First-principles data

Calculations on AgPSr (space group No. 194) with r2SCAN yield a theoretical density of 5.37 g cm⁻³, a decomposition energy ΔEd (compound minus competing phases) of -56 meV per atom and a cohesive energy per atom of 3.57 eV per atom.
With r²SCAN+rVV10, for the best-conducting or the mean polarisation, we obtain for β-Nb2N (space group P-31m) (wavelength: 747, thickness: 10) (remark: above a zero of ε1 at 0.79 eV that is too damped to count) a lowest plasmon energy (best-conducting or mean polarization) of 14.48 eV.
Calculations on F8Na6Pd (space group No. 225) with HSE06 yield a calculated smallest direct gap of 4.09 eV, a theoretical density of 3.23 g cm⁻³ and a decomposition energy ΔEd (compound minus competing phases) of 25 meV per atom.
Calculations on Sr2LaFe2O7 (space group Cmme) with r2SCAN yield a volume per atom of 12.6 Å^3/atom.